First-principles data

Q: What does DFT-r2SCAN give for O_i–H_i in Ge (germanium) (at the measured lattice, charge +1, atom: Ge with 1 O at 1.91 Å and 3 Ge at 2.42 to 2.44 Å, 1.9 Å from the defect)?
A: The ground-state Bader charge of Ge is 0.41 e and the change in Ge Bader charge relative to the perfect crystal is 0.41 e.